Calculated properties

Formula  Symmetry  System  Method  κ_L along a [W/m·K]  Lattice thermal conductivity along the b axis [W/m·K]  κ_lat (c axis) [W/m·K]
monoclinic GaAlS₃  Cc, No. 9  temp. 300 K  r²SCAN  8.4  6.6  11